DFT results

1. NH2/NH-terminated amorphous Si3N4 (4.3 NH2/nm², 4.3 NH/nm²), reaction N-H* + SiH2I2 → N-SiH2I* + HI, A = 1.16 nm², P = 10 Pa: transition-state theory on r2SCAN+rVV10 (remark: not checked against measurements; its edge-sharing tetrahedra may be unusually reactive; one patch of a glass that a learned potential made; the adsorbed by-product has given its proton to another atom; the slab has a lower form) Arrhenius activation energy of desorption of the gaseous product (250 °C) 1.06 eV, log10 of the prefactor of desorption of the gaseous product in s⁻¹ (250 °C) 16.1, log10 of the rate constant of desorption of the gaseous product in s⁻¹ (250 °C) 5.9
2. H_i in a-In-Ga-Zn-O (In:Ga:Zn = 2:1:3), 162-atom cell, configuration 6: DD-PBE0 + transition-state theory with r2SCAN prefactors (remark: a learned potential made the glass; the activation energy is too high, to judge by measurements) activation energy of the defect's diffusivity (charge +1, 100 to 400 °C) 1.42 eV, log10 of the diffusivity's Arrhenius prefactor in cm²/s (charge +1, 100 to 400 °C) -1.1
3. diamond (carbon), Br at a substitutional site (Br_C): HSE06 highest stable charge 3 e, lowest stable charge -1 e
4. SiOCN glass (H atomic fraction 11%, model stoichiometry Si40O40N18C10H14), one He atom, at rest in the lowest-energy site of one cell, centered 3.01 Å from the nearest atom of the pristine glass, shortest contact He–H 3.01 Å: r2SCAN+rVV10 (remark: the glass is a bond-switching model) harmonic wavenumber of the guest with the glass held still (highest mode) 90 cm-1
5. elemental silicon, Gd at a substitutional site (Gd_Si), chemical potentials referenced to the elemental phases: HSE06 (remark: the guest's 4f shell is frozen; not checked against measurements) formation energy with Fermi level at valence band top (charge -1) 3.19 eV
6. amorphous TiO2 surface with an OH density of 4.1 nm⁻², reaction O-H* + MoO2Cl2 → O-MoO2Cl* + HCl at a full inhibitor layer of aniline (bound by aniline + OH* → C6H6N* + H2O; 2.7 per nm²), A = 1.46 nm², P = 10 Pa: transition-state theory on rev-vdW-DF2//r2SCAN+rVV10 (remark: not checked against measurements; one patch of a glass that a learned potential made; with estimated vibrations) Arrhenius activation energy of the reaction from the adsorbed state (400 °C) 0.44 eV, log10 of the rate constant of the reaction from the adsorbed state in s⁻¹ (400 °C) 9.9, log10 of the reverse rate constant in s⁻¹ (400 °C) 12.4, Arrhenius activation energy of desorption of the gaseous product (400 °C) 0.37 eV, log10 of the rate constant of desorption of the gaseous product in s⁻¹ (400 °C) 12.3, log10 of the reaction probability per collision (400 °C) -0.1
7. amorphous InGaZnO4 with a low mass density of 5.24 g cm⁻³, O atom (bonded to 1 In, 2 Ga and 1 Zn; 3.06 Å from the defect) at an O vacancy holding one H (charge -1; as H on metal; the missing O was bonded to 1 Ga and 2 Zn; nearest metals Zn at 1.3 Å, Zn at 1.6 Å, Ga at 1.7 Å, In at 3.1 Å and Zn at 3.5 Å): r²SCAN (remark: not checked against measurements; a learned potential made the glass; metals trap two of the electrons, and in HSE06 such forms are almost never as stable as charge +1; without the cell's charged background, about 0.2 eV higher per unit of positive charge; with the core hole its sign may differ) initial-state O 1s binding-energy shift (relative to its element's mean in the defect-free film) -0.17 eV, initial-state O 1s binding-energy shift (relative to the same atom without the defect) -0.02 eV
8. monoclinic zirconium(IV) oxide, Zr monovacancy (V_Zr), charge -3, spin 1/2, about C1 symmetry, nucleus: Zr with 7 O at 1.96 to 2.32 Å, 4.68 Å from the atom with the most spin: PBEsol on HSE06 geometries (remark: this charge is never the stable one; the isotropic part is numerically unsure by about 3 MHz; the isotropic part lacks core polarization) isotropic ⁹¹Zr hyperfine coupling a -2.50 MHz
9. Ir (space group Fm-3m), free-standing 1.09 nm thick (110) film, 8 atomic layers, with 9.5 F atoms/nm² adsorbed in an ordered layer on the top face: r²SCAN (remark: this method missed its lab check on elements' work functions; magnetic here, unlike the bulk, perhaps spuriously) work function (mean of the top and bottom faces) 6.23 eV
10. near-interface V_O, a-Al2O3 on bixbyite In2O3(001), 1.9 Å into the amorphous Al2O3 from interface 1, total charge 0, reaction: the O vacancy + H2 → 2 H on its cations: r²SCAN (remark: one path at one site in one model; only H's modes are counted; not checked against measurements) zero-point correction to the forward barrier (with hydrogen) -0.133 eV, zero-point correction to the forward barrier (with deuterium) -0.094 eV, zero-point correction to the reverse barrier (with hydrogen) -0.159 eV, zero-point correction to the reverse barrier (with deuterium) -0.113 eV, zero-point correction to the reaction energy (with hydrogen) 0.026 eV, zero-point correction to the reaction energy (with deuterium) 0.018 eV
11. alpha-aluminum(III) oxide, defect pair of a Mg-on-Al substitution and a F-on-O substitution (Mg_Al–F_O), charge 0, atom: Mg with 5 O at 1.93 to 2.07 Å and 1 F at 1.98 Å, part of the defect: r²SCAN Bader charge of Mg (ground state) 1.66 e
12. amorphous SiO2 surface with an OH density of 4.1 nm⁻², etch step (*O)2SiF(OH) + HF(g) → (*O)SiF2(OH) + *OH (HF breaking the Si-O back bond), site with one Si atom initially bonded to one F (1.59 Å) and three O (1.59, 1.61, 1.63 Å), 1.45 nm² surface cell: r2SCAN+rVV10 (remark: this method missed its lab check on barriers; a higher saddle may lie on the way; one patch of a glass that a learned potential made; one site of one small amorphous model; the reference surface relaxed to a lower form; the surface is metastable, as it has a lower form) activation barrier (from the adsorbed state) 1.10 eV, transition-state energy (relative to the separated reactants) 0.31 eV, reverse barrier 0.73 eV
13. a 4-atom Ir cluster on Pt(111), unreacted with the surface: RPBE (remark: the same calculation in r2SCAN+rVV10 missed its lab check) energy of the heaped or upright form less the flat-lying form 0.19 eV
14. CNH surface species on a CoSi2(111) slab with silicon termination: rev-vdW-DF2 (remark: this method missed its lab check) formation energy (against CH4(g), NH3(g) and H2(g)) 2.14 eV
15. WCl6 adsorbed on W(110): rev-vdW-DF2 (remark: this method missed its lab check; some starts fell apart, so it may be short-lived) adsorption energy (negative if bound) -3.15 eV, formation energy (against W(s), HCl(g) and H2(g)) -4.42 eV
16. LuAuGe (space group P6_3mc, no. 186), crystal structure from r2SCAN: HSE06 + Boltzmann transport with a constant mean free path (remark: the same calculation in r2SCAN missed its lab check; the mean Hall coefficient's sign depends on the scattering that is assumed) ordinary weak-field Hall coefficient at 295 K (negative if electron-like) (field along a) -80.2 ×10⁻¹⁰ m³/C, ordinary weak-field Hall coefficient at 295 K (negative if electron-like) (field along c) 12.9 ×10⁻¹⁰ m³/C, ordinary weak-field Hall coefficient at 295 K (negative if electron-like) (averaged over directions) -49.1 ×10⁻¹⁰ m³/C